crystal	symmetry	theory	result
Cr<sub>3</sub>Mn<sub>2</sub>NaS<sub>8</sub>	R3m	r2SCAN shifted to the HSE06 gap	RI (long-wavelength limit) 2.96; ion-clamped dielectric constant 8.74; refractive index n (λ = 589 nm) 3.15; double refraction at long wavelengths 0.156; birefringence at a wavelength of 589 nm 0.119; E<sub>onset</sub> (direct absorption, α = 1/μm) 1.27 eV
CaCr<sub>4</sub>P<sub>4</sub>O<sub>16</sub>	P1	r2SCAN+U shifted to the HSE06 gap	RI (long-wavelength limit) 1.77; ion-clamped dielectric constant 3.15; refractive index n (λ = 589 nm) 1.83; double refraction at long wavelengths 0.041; birefringence at a wavelength of 589 nm 0.074; E<sub>onset</sub> (direct absorption, α = 1/μm) 2.77 eV
aluminium tantalate	I4<sub>1</sub>md	r2SCAN shifted to the HSE06 gap	RI (long-wavelength limit) 2.04; ion-clamped dielectric constant 4.15; refractive index n (λ = 589 nm) 2.08; double refraction at long wavelengths 0.085; birefringence at a wavelength of 589 nm 0.088; Abbe value 35
GaZn<sub>3</sub>NdBaO<sub>7</sub>	P6<sub>3</sub>mc	r2SCAN shifted to the HSE06 gap	RI (long-wavelength limit) 1.88; ion-clamped dielectric constant 3.52; refractive index n (λ = 589 nm) 1.91; double refraction at long wavelengths 0.011; birefringence at a wavelength of 589 nm 0.011; Abbe value 31
RuRb<sub>2</sub>Te<sub>3</sub>O<sub>12</sub>	R-3m	r2SCAN shifted to the HSE06 gap	RI (long-wavelength limit) 2.06; ion-clamped dielectric constant 4.26; refractive index n (λ = 589 nm) 2.21; double refraction at long wavelengths 0.190; birefringence at a wavelength of 589 nm 0.326; E<sub>onset</sub> (direct absorption, α = 1/μm) 2.30 eV
KMgIrH6	P312	r2SCAN shifted to the HSE06 gap	RI (long-wavelength limit) 1.81; ion-clamped dielectric constant 3.28; refractive index n (λ = 589 nm) 1.85; double refraction at long wavelengths 0.056; birefringence at a wavelength of 589 nm 0.064; Abbe value 31
PuTlNaF<sub>6</sub>	P-31c	r2SCAN shifted to the HSE06 gap	RI (long-wavelength limit) 1.51; ion-clamped dielectric constant 2.28; refractive index n (λ = 589 nm) 1.52; double refraction at long wavelengths 0.029; birefringence at a wavelength of 589 nm 0.031; Abbe value 53
RuFe<sub>2</sub>I<sub>8</sub>	C2/m	r2SCAN+U+rVV10 shifted to the HSE06 gap	RI (long-wavelength limit) 2.53; ion-clamped dielectric constant 6.41; refractive index n (λ = 589 nm) 2.84; double refraction at long wavelengths 0.498; birefringence at a wavelength of 589 nm 1.608; E<sub>onset</sub> (direct absorption, α = 1/μm) 1.67 eV
TmSm<sub>2</sub>Rb<sub>3</sub>Te<sub>6</sub>	C2/m	r2SCAN+rVV10 shifted to the HSE06 gap	RI (long-wavelength limit) 2.48; ion-clamped dielectric constant 6.13; refractive index n (λ = 589 nm) 2.78; double refraction at long wavelengths 0.161; birefringence at a wavelength of 589 nm 0.294; E<sub>onset</sub> (direct absorption, α = 1/μm) 2.80 eV
Ag<sub>3</sub>SbBr<sub>2</sub>F<sub>6</sub>	C2/m	r2SCAN shifted to the HSE06 gap	RI (long-wavelength limit) 1.77; ion-clamped dielectric constant 3.14; refractive index n (λ = 589 nm) 1.81; double refraction at long wavelengths 0.097; birefringence at a wavelength of 589 nm 0.106; Abbe value 25
Ba<sub>3</sub>Sb<sub>2</sub>O<sub>6</sub>	C2/m	r2SCAN shifted to the HSE06 gap	RI (long-wavelength limit) 2.17; ion-clamped dielectric constant 4.69; refractive index n (λ = 589 nm) 2.35; double refraction at long wavelengths 0.096; birefringence at a wavelength of 589 nm 0.296; E<sub>onset</sub> (direct absorption, α = 1/μm) 2.10 eV
InHgAgF<sub>6</sub>	P4<sub>2</sub>nm	r2SCAN shifted to the HSE06 gap	RI (long-wavelength limit) 1.61; ion-clamped dielectric constant 2.59; refractive index n (λ = 589 nm) 1.65; double refraction at long wavelengths 0.016; birefringence at a wavelength of 589 nm 0.010; E<sub>onset</sub> (direct absorption, α = 1/μm) 2.63 eV
PaMnBeO<sub>5</sub>	C2/c	r2SCAN+U shifted to the HSE06 gap	RI (long-wavelength limit) 2.14; ion-clamped dielectric constant 4.60; refractive index n (λ = 589 nm) 2.21; double refraction at long wavelengths 0.138; birefringence at a wavelength of 589 nm 0.155; Abbe value 25
MoAgTeO<sub>6</sub>	P-31c	r2SCAN shifted to the HSE06 gap	RI (long-wavelength limit) 2.52; ion-clamped dielectric constant 6.34; refractive index n (λ = 589 nm) 3.03; double refraction at long wavelengths 0.534; birefringence at a wavelength of 589 nm 1.492; E<sub>onset</sub> (direct absorption, α = 1/μm) 1.71 eV
Pu<sub>2</sub>NaRb<sub>3</sub>Se<sub>6</sub>	C2/m	r2SCAN+rVV10 shifted to the HSE06 gap	RI (long-wavelength limit) 2.40; ion-clamped dielectric constant 5.78; refractive index n (λ = 589 nm) 2.84; double refraction at long wavelengths 0.346; birefringence at a wavelength of 589 nm 0.784; E<sub>onset</sub> (direct absorption, α = 1/μm) 1.55 eV
AgRb<sub>6</sub>F<sub>8</sub>	P-1	r2SCAN shifted to the HSE06 gap	RI (long-wavelength limit) 1.48; ion-clamped dielectric constant 2.20; refractive index n (λ = 589 nm) 1.50; double refraction at long wavelengths 0.056; birefringence at a wavelength of 589 nm 0.067; Abbe value 45